| compound | case | method | remark | result |
|---|---|---|---|---|
| RhO(acac)* → RhO* + acac* on Rh(211) | acac: acetylacetonate | harmonic transition-state theory on rev-vdW-DF2 | this method missed its lab check on barriers | log10 of the forward rate constant in s⁻¹ at 200 °C 8.7; log10 of the forward rate constant in s⁻¹ at 300 °C 9.3; log10 of the forward rate constant in s⁻¹ at 400 °C 9.7; log10(k_rev/s⁻¹) at 300 °C, per site at unit coverages 8.1 |
| native oxide of molybdenum, modeled as amorphous MoO3 with 4.1 OH per nm² | reaction [C6H6N]* + MoCl5 → Cl* + [C6H6N]MoCl4 at a full inhibitor layer of aniline (bound by aniline + OH* → C6H6N* + H2O; 2.7 per nm²), surface cell area 1.46 nm², p = 10 Pa | transition-state theory on rev-vdW-DF2//r²SCAN+rVV10 | not checked against measurements; a structure isn't fully relaxed; from a constrained structure, not a true saddle; one patch of a glass that a learned potential made; with estimated vibrations | log10(net TOF / s⁻¹) at 250 °C, without competing reactions -5.3; log10(net TOF / s⁻¹) at 400 °C, without competing reactions -4.2; log10(net TOF / s⁻¹) at 550 °C, without competing reactions -3.5 |
| amorphous InGaZnO_x (In/Ga/Zn molar ratio 2/1/2) | In atom (with a share of the trapped electrons; neighbours O at 2.10, 2.12, 2.12 and 2.64 Å; nearest metal In at 2.88 Å; 3.46 Å from the defect) at an O vacancy holding one H (charge -1; as H on metal; the missing O was bonded to 2 In, 1 Ga and 1 Zn; nearest metals Zn at 1.9 Å, In at 2.0 Å, In at 2.5 Å, Ga at 2.6 Å and Zn at 3.2 Å) | r2SCAN | such values missed their lab check, which had only other elements; a learned potential made the glass; metals trap two of the electrons, and in HSE06 such forms are almost never as stable as charge +1 | indium-115 quadrupolar coupling C_Q 178 MHz; EFG asymmetry parameter η 0.74 |
| monoclinic (P21/c) HfO2 with Y on 12.5% of the cation sites and compensating vacancies on 3.12% of the O sites | clamped to the polar phase's (111) plane at +2% biaxial strain, in its own lowest orientation, one quasi-random Hf28Y4O62 cell | PBEsol | not checked against measurements | mean static relative permittivity at constant strain 18.9; static ε^S33 in the film frame, long axis at ~55° and twofold axis at ~55° to the film normal, normal within the obtuse monoclinic angle 19.3; one third of the trace of the optical dielectric tensor 4.94; lowest principal clamped static permittivity ε^S 16.2; ε2^S (static, ε1^S ≤ ε2^S ≤ ε3^S, principal values) 19.6; largest principal static εr at constant strain 20.8 |